Ag2GaBTe2Se2 (C2) by PBEsol → calculated electronic band gap 0.76 eV
Al2B3N4Sb (Imm2) by PBEsol → average volume per atom 10.5 Å^3/atom
AlGaBaSe₄ (P4/nbm, tetragonal), -1.5% (001) biaxial strain by MACE-MPA-0 (machine-learned potential) → energy difference ΔE with respect to the unstrained lattice 2.358 meV atom⁻¹, mean biaxial stress (tension positive) -0.871 GPa
MnPdNi10 (C2/m) by r2SCAN+rVV10 → density of states within about 0.4 eV of the Fermi energy 0.937 states/eV per atom, spin polarization near the Fermi level -69.03 %, highest spin magnetic moment among all atomic sites 3.683 μB
Zn₂PS₄ (I4̄2m, tetragonal) by PET-OMat-S (machine-learned potential) → average volume per atom 21.2 Å^3/atom
Ti₂N₂S (P3̄m1, trigonal) by RPA@r2SCAN → ΔHf -1.42 eV per atom
MoW2Ru3Ni6 (C2/m) by r2SCAN → average volume per atom 12.5 Å^3/atom
FeRbSe₂ (I4̄m2, tetragonal) by r2SCAN (remark: not the ground state; doubtful: it relaxed to a cell whose proportions differ from the given one's by over 8%) → density of states within about 0.2 eV of the Fermi energy 0.374 states/eV per atom, ⟨vF⟩ 1.508 10⁵ m/s, spin polarization near the Fermi level -17.27 %, isotropic shear modulus μ (Hill approximation) 16.14 GPa, polycrystalline Young's modulus (Hill) 41.49 GPa, single-crystal elastic constant C11 56.60 GPa
Mg₃LiTlO₄ (Cm, monoclinic) by DD-r2SCANH+SOC → calculated Eg (direct) 4.748 eV
B₃As₂Sb (I4̄m2, tetragonal), shear strain of +2.25% between the [001] and [110] directions by PET-OMAD-S (machine-learned potential) → energy difference ΔE with respect to the unstrained lattice 2.556 meV atom⁻¹, τ_shear 2.425 GPa
W₅Nb₃ (I4̄m2, tetragonal) by PBEsol → room-temperature resistivity 4.5 uOhm cm
HgLiSeI (R3m, rhombohedral) by r2SCAN-L → ΔHf -0.79 eV per atom
Nb₂HfCN₂ (I4mm, tetragonal) by HSE12s+SOC → density of states within about 0.2 eV of the Fermi energy 0.243 states/eV per atom
GeSiCSn (Cc, monoclinic), at 2.5 gigapascals by HISS → calculated electronic band gap 0.73 eV
AlWNb₂ (P4/mmm, tetragonal) by rMS-RPBEl → average volume per atom 16.8 Å^3/atom
CdInGaTe2S2 (P1), on the lattice of ZnInGaTe2S2 by HSE06 → calculated Eg (direct) 1.879 eV